{"compound": "BaMgZnGa₂ (100) surface", "space_group": "No. 119", "system": "6.8 Å thin film", "method": "PBEsol", "average DOS within approximately ±0.2 eV of the Fermi level [states/eV per atom]": 0.525}
{"compound": "PtPdTe₄", "system": "slab model of the (110) surface, around 12 Å in thickness, indices relative to the ordered structure's axes, outermost Te exchanged for Se", "method": "PBEsol", "workfunction [eV]": 4.87}
{"compound": "BaCuSi", "space_group": "No. 187", "system": "Mn replacing Cu, 1 out of 12", "method": "LDA", "remark": "doubtful: it includes the strain energy of another functional's geometry", "energy of substitution [eV]": 1.13}
{"compound": "Mg2SSe", "space_group": "Pmmn", "system": "(100) surface, 5.6 Å film", "method": "PET-OMAD-S (machine-learned potential)", "surface energy σ [J/m^2]": 1.00}
{"compound": "TiTaSi", "space_group": "P31m", "method": "r²SCAN", "average DOS within approximately ±0.4 eV of the Fermi level [states/eV per atom]": 0.759}
{"compound": "Zr4ZnGaC2", "space_group": "P-6m2", "system": "Nb substituting for Zr (site 1 of 2), 1 in 16", "method": "r²SCAN+D3(BJ)-ATM", "energy of substitution [eV]": 0.21}
{"compound": "TiTe₂", "space_group": "No. 166", "system": "neutral Ti vacancy, supercell of 36 atoms, under titanium-rich conditions", "method": "LDA", "remark": "doubtful: it includes the strain energy of another functional's geometry", "defect formation enthalpy ΔH_f [eV]": 3.79}
{"compound": "Pt₂Cu₃Al₄", "space_group": "No. 10", "system": "Co replacing Cu (next to 5 Al, 2 Cu and 3 Pt), 1 out of 12", "method": "MACE-MPA-0 (machine-learned potential)", "energy of substitution [eV]": -0.19}